Simulation summary

Within r2SCAN meta-GGA, a Ga atom (bonded to 4 O; 3.69 Å from the defect) at interstitial H (charge -1; as H on metal; nearest metals Ga at 1.6 Å, Zn at 1.7 Å, In at 3.3 Å, Ga at 3.4 Å and In at 3.4 Å) in a-InGaZnO4 (low density, 5.24 g/cc) (remark: such values missed their lab check; a learned potential made the glass; usually not the lowest form at this charge) is found to have a C_Q (e²qQ/h) of ⁷¹Ga of -15.6 MHz and a quadrupolar asymmetry parameter η_Q of 0.57.
A Ga atom (bonded to 4 O at 1.85 to 1.88 Å) (the higher in coupling of 2 such) in amorphous In-Ga-Zn oxide (In:Ga:Zn = 1:3:2) (defect-free, quenched sample 7) was studied in r2SCAN with semicore states (remark: such values missed their lab check; a learned potential made the glass), where its C_Q (e²qQ/h) of ⁷¹Ga equals 17.4 MHz.
Within r2SCAN meta-GGA, a Ga atom (bonded to 4 O; 2.66 Å from the defect) at an O vacancy (charge 0; the missing O was bonded to 3 Ga; nearest metals Ga at 1.5 Å, Ga at 1.7 Å, Ga at 2.7 Å, Zn at 3.1 Å and Zn at 3.2 Å) in amorphous gallium zinc oxide with an atomic Ga:Zn ratio of 1:1 (remark: such values missed their lab check; a learned potential made the glass) is found to have a C_Q (e²qQ/h) of ⁷¹Ga of 20.2 MHz and a quadrupolar asymmetry parameter η_Q of 0.52.
A Ga atom (bonded to 4 O; 3.53 Å from the defect) at an O vacancy holding two H (charge 0; as two H on metals; the missing O was bonded to 1 In, 1 Ga and 2 Zn; nearest metals In at 1.9 Å, Zn at 2.4 Å, Zn at 2.4 Å, Ga at 2.7 Å and Zn at 3.4 Å) in a-InGaZnO (In:Ga:Zn = 1:1:2) was studied in HSE06 on r2SCAN geometries (remark: such values missed their lab check; a learned potential made the glass; includes a lasting rearrangement of the glass), where its C_Q (e²qQ/h) of ⁷¹Ga equals 26.9 MHz.
Within r2SCAN meta-GGA, a Ga atom (bonded to 4 O; 3.96 Å from the defect) at an O vacancy holding one H (charge -1; as H on metal; the missing O was bonded to 4 Ga; nearest metals Ga at 1.2 Å, Ga at 1.5 Å, Ga at 3.2 Å, Ga at 3.4 Å and Ga at 3.4 Å) in amorphous Ga2O3 (remark: such values missed their lab check; a learned potential made the glass; metals trap two of the electrons, and in HSE06 such forms are almost never as stable as charge +1) is found to have a C_Q (e²qQ/h) of ⁷¹Ga of 13.5 MHz and a quadrupolar asymmetry parameter η_Q of 0.10.
Within LAK on r2SCAN geometries, a Ga atom (bonded to 4 O at 1.84 to 1.90 Å) in amorphous indium gallium oxide with an atomic In:Ga ratio of 1:5 (defect-free, melt-quenched sample 1) (remark: such values missed their lab check; a learned potential made the glass) is found to have a C_Q (e²qQ/h) of ⁷¹Ga of 20.5 MHz.
Within HSE06 on r2SCAN geometries, a Ga atom (bonded to 5 O; 3.59 Å from the defect) at an O vacancy holding one H (charge +1; as H on metal; the missing O was bonded to 2 Ga and 1 Zn; nearest metals Ga at 1.8 Å, Zn at 2.2 Å, Ga at 2.8 Å, Ga at 3.1 Å and Ga at 3.3 Å) in amorphous gallium zinc oxide with an atomic Ga:Zn ratio of 2:1 (remark: such values missed their lab check; a learned potential made the glass) is found to have a C_Q (e²qQ/h) of ⁷¹Ga of 11.3 MHz.
A Ga atom (bonded to 4 O; 3.90 Å from the defect) at interstitial H (charge -1; as H on metal; nearest metals Ga at 1.5 Å, Zn at 1.7 Å, Ga at 2.9 Å, Ga at 3.3 Å and Ga at 3.4 Å) in amorphous In-Ga-Zn oxide (In:Ga:Zn = 1:4:1) was studied in r2SCAN meta-GGA (remark: such values missed their lab check; a learned potential made the glass; usually not the lowest form at this charge; the sign means little, as η is near 1), where its C_Q (e²qQ/h) of ⁷¹Ga equals 21.5 MHz and its quadrupolar asymmetry parameter η_Q equals 0.94.
Within r2SCAN meta-GGA, a Ga atom (bonded to 5 O; 2.78 Å from the defect) at interstitial H (charge -1; as H on metal; nearest metals In at 1.9 Å, In at 2.0 Å, Ga at 2.8 Å, Ga at 3.0 Å and In at 3.3 Å) in amorphous In-Ga-Zn oxide (In:Ga:Zn = 2:2:1) (remark: such values missed their lab check; a learned potential made the glass; usually not the lowest form at this charge) is found to have a C_Q (e²qQ/h) of ⁷¹Ga of 14.1 MHz and a quadrupolar asymmetry parameter η_Q of 0.69.
A Ga atom (bonded to 4 O; 3.52 Å from the defect) at an O vacancy holding one H (charge +1; as H on metal; the missing O was bonded to 1 In, 1 Ga and 1 Zn; nearest metals Ga at 1.7 Å, Zn at 1.9 Å, In at 2.9 Å, Zn at 3.5 Å and Ga at 3.5 Å) in amorphous In-Ga-Zn oxide (In:Ga:Zn = 1:2:1) was studied in r2SCAN meta-GGA (remark: such values missed their lab check; a learned potential made the glass; includes a lasting rearrangement of the glass), where its C_Q (e²qQ/h) of ⁷¹Ga equals 7.9 MHz and its quadrupolar asymmetry parameter η_Q equals 0.76.
Within HSE06 on r2SCAN geometries, a Ga atom (bonded to 4 O at 1.83 to 1.90 Å) in amorphous indium gallium oxide with an atomic In:Ga ratio of 3:1 (defect-free, melt-quenched sample 1) (remark: such values missed their lab check; a learned potential made the glass) is found to have a C_Q (e²qQ/h) of ⁷¹Ga of 36.3 MHz.
Within HSE06 on r2SCAN geometries, a Ga atom (bonded to 5 O; 2.72 Å from the defect) at interstitial H (charge +1; as a hydroxyl; nearest metals In at 2.6 Å, Zn at 2.7 Å, In at 2.7 Å, Ga at 2.7 Å and In at 2.8 Å) in a-InGaZnO (In:Ga:Zn = 3:1:1) (remark: such values missed their lab check; a learned potential made the glass) is found to have a C_Q (e²qQ/h) of ⁷¹Ga of -16.8 MHz.
Within r2SCAN meta-GGA, a Ga atom (bonded to 4 O; 2.73 Å from the defect) at interstitial H (charge +1; as a hydroxyl; nearest metals Ga at 2.3 Å, Zn at 2.6 Å, Ga at 2.7 Å, Zn at 2.9 Å and Zn at 3.1 Å) in amorphous gallium zinc oxide with an atomic Ga:Zn ratio of 1:5 (remark: such values missed their lab check; a learned potential made the glass) is found to have a C_Q (e²qQ/h) of ⁷¹Ga of 12.8 MHz and a quadrupolar asymmetry parameter η_Q of 0.85.
A Ga atom (neighbours O at 1.87, 1.88, 1.91 and 2.08 Å; H at 1.77 Å; nearest metal In at 3.11 Å; 1.77 Å from the defect) at interstitial H (charge -1; as H on metal; nearest metals Ga at 1.8 Å, In at 1.8 Å, Zn at 2.9 Å, In at 3.0 Å and In at 3.3 Å) in a-InGaZnO (In:Ga:Zn = 3:1:2) was studied in HSE06 on r2SCAN geometries (remark: such values missed their lab check; a learned potential made the glass; usually not the lowest form at this charge), where its C_Q (e²qQ/h) of ⁷¹Ga equals 19.8 MHz and its quadrupolar asymmetry parameter η_Q equals 0.28.
A Ga atom (bonded to 5 O; 3.79 Å from the defect) at an O vacancy holding two H (charge 0; as two H on metals; the missing O was bonded to 1 In, 1 Ga and 2 Zn; nearest metals Ga at 1.9 Å, Zn at 2.1 Å, Zn at 2.1 Å, In at 2.4 Å and Zn at 3.3 Å) in a-InGaZnO (In:Ga:Zn = 2:1:3) was studied in LAK on r2SCAN geometries (remark: such values missed their lab check; a learned potential made the glass), where its C_Q (e²qQ/h) of ⁷¹Ga equals 5.6 MHz.